DFT results

bond scission of adsorbed MoOBr3 that gives MoBr3* and O* on molybdenum (110) by harmonic transition-state theory on optB88-vdW//rev-vdW-DF2 (remark: the same calculation in rev-vdW-DF2 missed its lab check on barriers; a reactant or product has no intact minimum; further bonds break past the saddle) => log10 of the forward rate constant in s⁻¹ (200 °C) 5.7, log10 of the forward rate constant in s⁻¹ (300 °C) 6.9, log10 of the forward rate constant in s⁻¹ (400 °C) 7.7
the reaction PF* → F* + P* on Ni-terminated δ-Ni2Si(100) (axes b < a < c) by harmonic transition-state theory on RPBE//rev-vdW-DF2 => log10 of the forward rate constant in s⁻¹ (200 °C) 5.1, log10 of the forward rate constant in s⁻¹ (300 °C) 6.4, log10 of the forward rate constant in s⁻¹ (400 °C) 7.3
breakdown of RhH(PF3)4 already adsorbed on Al/Rh-terminated RhAl(110) into RhH(PF3)3* and PF3* by harmonic transition-state theory on optB88-vdW//rev-vdW-DF2 (remark: the same calculation in rev-vdW-DF2 missed its lab check on barriers) => log10 of the forward rate constant in s⁻¹ (200 °C) 7.1, log10 of the forward rate constant in s⁻¹ (300 °C) 8.2, log10 of the forward rate constant in s⁻¹ (400 °C) 8.9, log10 of the backward rate constant in s⁻¹ (300 °C, per site at unit coverages) -17.1, log10 of the reaction probability per collision from the gas (300 °C) -3.1
bond scission of adsorbed SiCl(CH3)3 that gives Si(CH3)3* and Cl* on ruthenium (0001) by harmonic transition-state theory on optB88-vdW//rev-vdW-DF2 (remark: the same calculation in rev-vdW-DF2 missed its lab check on barriers) => log10 of the forward rate constant in s⁻¹ (200 °C) 5.4, log10 of the forward rate constant in s⁻¹ (300 °C) 6.6, log10 of the forward rate constant in s⁻¹ (400 °C) 7.4, log10 of the backward rate constant in s⁻¹ (300 °C, per site at unit coverages) -0.9, log10 of the reaction probability per collision from the gas (300 °C) -2.8
surface dissociation step SiH2F2* + * → SiH2F* + F* on Ni/Si-terminated NiSi(111) by harmonic transition-state theory on optB88-vdW//rev-vdW-DF2 (remark: the same calculation in rev-vdW-DF2 missed its lab check on barriers) => log10 of the forward rate constant in s⁻¹ (200 °C) 4.5, log10 of the forward rate constant in s⁻¹ (300 °C) 5.7, log10 of the forward rate constant in s⁻¹ (400 °C) 6.6, log10 of the backward rate constant in s⁻¹ (300 °C, per site at unit coverages) -2.1, log10 of the reaction probability per collision from the gas (300 °C) -6.8
surface reaction CH3CH* + O* ⟶ CH3C* + OH* on the W(110) slab by harmonic transition-state theory on r2SCAN+rVV10//rev-vdW-DF2 (remark: the same calculation in rev-vdW-DF2 missed its lab check on barriers) => log10 of the forward rate constant in s⁻¹ (200 °C, per site at unit coverages) 0.9, log10 of the forward rate constant in s⁻¹ (300 °C, per site at unit coverages) 3.0, log10 of the forward rate constant in s⁻¹ (400 °C, per site at unit coverages) 4.6, log10 of the backward rate constant in s⁻¹ (300 °C, per site at unit coverages) 5.1
splitting of a C6 chain into CCCC and C2 (all adsorbed) on the aluminum-terminated (110) face of Al3Ta, chain-C6: a chain of bare carbon atoms by harmonic transition-state theory on r2SCAN+rVV10//rev-vdW-DF2 (remark: the same calculation in rev-vdW-DF2 missed its lab check on barriers) => log10 of the forward rate constant in s⁻¹ (200 °C) -0.9, log10 of the forward rate constant in s⁻¹ (300 °C) 1.4, log10 of the forward rate constant in s⁻¹ (400 °C) 3.0, log10 of the backward rate constant in s⁻¹ (300 °C, per site at unit coverages) 7.4
CNH* → NH* + C* step on the tetragonal MoSi2(112) surface with Si termination by harmonic transition-state theory on optB88-vdW//rev-vdW-DF2 (remark: the same calculation in rev-vdW-DF2 missed its lab check on barriers; the barrier may be too low, as DFT didn't follow the whole path) => log10 of the forward rate constant in s⁻¹ (200 °C) 3.6, log10 of the forward rate constant in s⁻¹ (300 °C) 5.4, log10 of the forward rate constant in s⁻¹ (400 °C) 6.6